| crystal | case | functional | remark | mean formation energy per adsorbate (9.7 per nm², against CH4(g), NH3(g) and H2(g)) [eV] |
|---|---|---|---|---|
| an adlayer of CN on Al/Cu-terminated η2-CuAl(001) (axes b < c < a) | 1.23 nm² cell | rev-vdW-DF2 | not checked against measurements; the surface itself rearranges; may be far too high, as forms that rebuild the surface were set aside | 2.62 |